Simulation summary

formula, space group, case, functional, remark, result
Zn2Al, #164, -, r2SCAN+rVV10, -, magnetic moment per atom 0.00 Bohr magnetons per atom
(100)-oriented Cu2Mo4O13 surface, #13, -, r2SCAN, may be polar, specific surface energy 0.30 J/m2
Pd2Cu3Hg2, #63, -, r2SCAN, -, crystal density 12.52 g/cc; ΔE vs. competing phases 40 meV/atom; cohesive energy per atom 3.06 eV/atom; D(EF) 0.29 per eV per atom
LiMg2AlV4O8, #122, neutral vanadium vacancy (Vac_{V}), r2SCAN+U, -, change in net magnetic moment per vacancy 1.02 μ_B
(110)-oriented CePa3C4 surface, #123, -, r2SCAN+rVV10, -, specific surface energy 1.37 J/m2
BeB2ON2, #36, -, r2SCAN, -, formation energy -1.72 eV/atom
BaSrAl2Ge2N6, #26, -, G0W0@r2SCAN, -, quasi-particle gap from single-shot GW 3.63 eV
Ba7LaO8, #225, -, r2SCAN+rVV10, -, magnetic moment per atom 0.00 Bohr magnetons per atom
VW4, #87, -, r2SCAN, -, V/N 15.3 Å³ per atom
TaNi5PdTe2, #12, -, r2SCAN, -, bulk elastic modulus 104 GPa
Cr8PaSn8As7O48, #5, -, r2SCAN+U, the magnetic order is undecided, largest site-resolved magnetic moment 2.43 μ_B; magnetic polarization J 0.00 T; energy by which FM order is favored over the best competing order -0.9 meV per magnetic atom
Cs2Cd3S4, Ibam, (010) surface, r2SCAN+rVV10, -, VBM depth below vacuum 5.01 eV
Mg11Ni24VO36, #65, -, r2SCAN+U, -, shear modulus of elasticity 116 GPa; Young's modulus 290 GPa
Ni3Ga2Al, #164, -, r2SCAN, -, shear modulus of elasticity 61 GPa; Young's modulus 163 GPa
CdBe3Se4, I-42m, As on Se's site, "the study of a defect (r2SCAN+rVV10, along one configuration coordinate)", -, RT width of the acceptor PL band 0.36 eV; defect Huang-Rhys factor S 8.9
(110)-oriented Na4RhH5 surface, #87, -, r2SCAN+rVV10, perhaps lowered by a distortion, specific surface energy 0.33 J/m2
Ra5Sb4Te3, R-3m, -, r2SCAN+rVV10, -, crystal density 6.49 g/cc; ΔE vs. competing phases 50 meV/atom; cohesive energy per atom 3.61 eV/atom; D(EF) 0.08 per eV per atom
LuBiO3, #161, -, r2SCANh, -, theoretical minimum direct band gap 4.48 eV; theoretical band-gap energy (incl. SOC) 3.85 eV; crystal density 9.34 g/cc; ΔE vs. competing phases 46 meV/atom
La2TbAu2As4, C2/m, -, LDA, 4f moments left out, magnetic moment per atom 0.00 Bohr magnetons per atom
Rb3BO4, #14, -, HSE06, -, formation energy -1.64 eV/atom
Nb6CuTe, Pm-3, (321) surface, r2SCAN, -, specific surface energy 1.99 J/m2
(001)-oriented TiPt5Si surface, #123, -, RPBE, -, RPBE adsorption energy of CO -0.86 eV
InSbTe3, #150, -, r2SCAN+rVV10, -, magnetic moment per atom 0.00 Bohr magnetons per atom
Ti7MoN8, P4/mmm, -, r2SCAN, -, crystal density 5.89 g/cc; ΔE vs. competing phases 46 meV/atom; cohesive energy per atom 6.52 eV/atom; D(EF) 0.43 per eV per atom